DFT results

| Formula | Symmetry | Case | Method | Remark | Result |
|---|---|---|---|---|---|
| CdAl2Pd3Y3 | Amm2 | - | PET-OMat-S (machine-learned potential) | without LO-TO splitting | highest-frequency Γ mode without LO–TO splitting 258 cm^-1 |
| ordered Au2Si0.25Ge0.75S3 | P1 | - | PBEsol | - | directionally averaged hole effective mass (harmonic mean) 1.232 m₀ |
| Zn6Pd2Pt | C2/m | -1.5% biaxial strain in the (001) plane | HSE06 | - | volume 14.3 Å³ per atom |
| PbHg2Zn2Se5 | R3m | - | LDA | - | E_f -0.31 eV atom⁻¹ |
| Li4Y3Ge4 | Immm | on the lattice of Y3Cu4Ge4 | r2SCAN | - | density of states within about 0.4 eV of the Fermi energy 0.213 states/eV per atom; Voigt–Reuss–Hill shear modulus 62.86 GPa; Hill-averaged Young's modulus 151.4 GPa; Poisson's ratio νH in the Hill approximation 0.204; longitudinal acoustic velocity (polycrystalline average) 5.787 km s⁻¹; polycrystalline transverse sound velocity 3.529 km s⁻¹ |
| Ga2NiPdCa | I-4m2 | at 2.5 GPa | PBEsol | - | density of states within about 0.2 eV of the Fermi energy 0.488 states/eV per atom |
| ordered BaAgBiSe1.5S1.5 | Pm | - | revTPSS | doubtful: it includes the strain energy of another functional's geometry | E_f -0.94 eV atom⁻¹ |
| GdLa6Se8 | Fm-3m | - | r2SCAN | - | E_f -2.26 eV atom⁻¹ |
| Ni2Mo3Ru3 | P4mm | - | MACE-MPA-0 (machine-learned potential) | - | Voigt–Reuss–Hill shear modulus 101.7 GPa; Hill-averaged Young's modulus 271.7 GPa; C11 373.1 GPa; C12 232.2 GPa; C13 226.3 GPa; C33 377.0 GPa |
| Cu3O2 | R-3m | - | r²SCAN-L | - | volume 12.8 Å³ per atom |
| InGaAlN3 | I212121 | - | GW (G0W0@r²SCAN) | doubtful: a label or description may not fit the structure that was computed | calculated energy gap 2.44 eV |
| HfV2SnS8 | P2/m | - | r²SCAN+D3(BJ) | - | E_f -1.09 eV atom⁻¹ |
| WAs | I41md | - | TPSS | - | density of states within about 0.2 eV of the Fermi energy 0.630 states/eV per atom; average vF 4.081 10⁵ m/s |
| TiCaF6 | Fm-3m | +1% biaxial strain in the (001) plane | r²SCANh | - | calculated lowest direct band-gap energy E_dir 6.484 eV |
| MnRb2I6 | Fm-3m | on the lattice of K2MnI6 | HSE06 | - | density of states within about 0.2 eV of the Fermi energy 0.279 states/eV per atom; spin polarization near the Fermi level 42.70 %; maximum local spin moment 4.039 μB |
| Ti4O5 | I4/m | - | PBEsol+U | - | density of states within about 0.2 eV of the Fermi energy 0.397 states/eV per atom |
| ZrTlAg3S4 | P-43m | on the lattice of Ag3TlTiS4 | r2SCAN | - | electron effective mass m* 0.64 m₀ |
| In2Au2C3 | R3m | - | PBEsol | doubtful: the average over energy may be far from the value at the Fermi level itself, and can even change the other way | density of states within about 0.2 eV of the Fermi energy 0.397 states/eV per atom |
| Al2Ga5Sb7 | I-4m2 | - | r²SCAN-L | - | calculated energy gap 0.61 eV |
| Ga2Al5P6As | R3m | at 2 GPa | PBEsol | - | directionally averaged hole effective mass (harmonic mean) 0.375 m₀ |
| SnV2O6 | P-31m | spins ferromagnetic | r2SCAN | - | a-axis lattice constant 4.886 Å; lattice parameter c 4.519 Å; theoretical density 5.627 g/cm3; average nearest-neighbor distance 1.935 Å |
| Ta3Ru4Zn | R-3m | - | PBEsol | without LO-TO splitting | highest-frequency Γ mode without LO–TO splitting 220 cm^-1 |
| V5Se4 | I4/m | - | r2SCAN | - | density of states within about 0.2 eV of the Fermi energy 0.696 states/eV per atom |
| Ni4Co3RuGe4 | P3m1 | - | PBEsol | - | E_f -0.21 eV atom⁻¹ |